DFT results

r²SCAN with HSE06 band edges predicts that a substitutional B impurity at the O site in cubic Dy2O3 (remark: a further charge may be stable) has a maximum stable charge state, q_max of 5 e.

DD-RSH-CAM predicts that a substitutional Li impurity at the Si site in zincblende GeSi (remark: a further charge may be stable; a charge may not be stable) has a maximum stable charge state, q_max of 1 e.